{"formula": "BaRuTeO6", "sg": "No. 149", "xc": "DFT-HSE06", "calculated band gap [eV]": 2.16}
{"formula": "HfTi2N3", "sg": "No. 71", "xc": "DFT-PBEsol", "net magnetic moment [μB/atom]": 0.00}
{"formula": "Zr3Al3N(2 1 1)", "sg": "No. 227", "xc": "DFT-r2SCAN", "surface energy [J/m2]": 1.82}
{"formula": "Sc2SnTe4", "sg": "No. 62", "xc": "r2SCAN+rVV10", "bulk modulus [GPa]": 43}